Sc6Au5In in Immm, orthorhombic / DFT (r2SCAN) / shear modulus G 37.0 GPa / tensile modulus 99.5 GPa / Poisson ratio 0.35 / crystallographic density Dx 9.55 g/cm³ / bulk modulus B 108 GPa / elastic anisotropy index Aᵁ 0.69
LaTa2Ge2 in I4/mmm, tetragonal / DFT (r2SCAN) / shear modulus G 61.0 GPa / tensile modulus 158 GPa / Poisson ratio 0.29 / crystallographic density Dx 10.4 g/cm³ / bulk modulus B 126 GPa / elastic anisotropy index Aᵁ 3.8
NH4AlF4 in P4_2/mbc, tetragonal / r2SCAN+rVV10 / shear modulus G 37.3 GPa / tensile modulus 92.9 GPa / Poisson ratio 0.25 / crystallographic density Dx 2.53 g/cm³ / bulk modulus B 60.8 GPa / elastic anisotropy index Aᵁ 1.1
SrAgGaF6 in P-31c, trigonal / DFT (r2SCAN) / shear modulus G 16.0 GPa / tensile modulus 43.1 GPa / Poisson ratio 0.35 / crystallographic density Dx 4.81 g/cm³ / bulk modulus B 33.7 GPa / elastic anisotropy index Aᵁ 1.9
YAl11 in I4_1/amd, tetragonal / DFT (r2SCAN) / shear modulus G 23.1 GPa / tensile modulus 63.5 GPa / Poisson ratio 0.37 / crystallographic density Dx 3.02 g/cm³ / bulk modulus B 83.2 GPa / elastic anisotropy index Aᵁ 0.17
NdPdSn in Pnma, orthorhombic / DFT (r2SCAN) / shear modulus G 37.6 GPa / tensile modulus 99.1 GPa / Poisson ratio 0.32 / crystallographic density Dx 8.70 g/cm³ / bulk modulus B 89.9 GPa / elastic anisotropy index Aᵁ 0.22
MnFeB2 in Pmn2_1, orthorhombic / DFT (r2SCAN) / shear modulus G 180 GPa / tensile modulus 427 GPa / Poisson ratio 0.19 / crystallographic density Dx 6.67 g/cm³ / bulk modulus B 224 GPa / elastic anisotropy index Aᵁ 0.13
Ni2HfSnO6 in R3 / r2SCAN+U / shear modulus G 90.2 GPa / tensile modulus 235 GPa / Poisson ratio 0.30 / crystallographic density Dx 7.61 g/cm³ / bulk modulus B 195 GPa / elastic anisotropy index Aᵁ 0.08
Hf4MnSb2 in I4/mcm, tetragonal / DFT (r2SCAN) / shear modulus G 54.3 GPa / tensile modulus 135 GPa / Poisson ratio 0.25 / crystallographic density Dx 10.8 g/cm³ / bulk modulus B 88.5 GPa / elastic anisotropy index Aᵁ 0.26
V5Se8 in C2/m, monoclinic / DFT (r2SCAN) / shear modulus G 43.1 GPa / tensile modulus 105 GPa / Poisson ratio 0.22 / crystallographic density Dx 5.59 g/cm³ / bulk modulus B 62.6 GPa / elastic anisotropy index Aᵁ 0.20
Cu2HgSiSe2S2 in C2, monoclinic / DFT (r2SCAN) / shear modulus G 27.8 GPa / tensile modulus 74.0 GPa / Poisson ratio 0.33 / crystallographic density Dx 5.77 g/cm³ / bulk modulus B 72.7 GPa / elastic anisotropy index Aᵁ 0.84
Cr2ZrSe4 in C2/m / DFT (r2SCAN) / shear modulus G 36.8 GPa / tensile modulus 93.7 GPa / Poisson ratio 0.27 / crystallographic density Dx 5.62 g/cm³ / bulk modulus B 68.3 GPa / elastic anisotropy index Aᵁ 0.30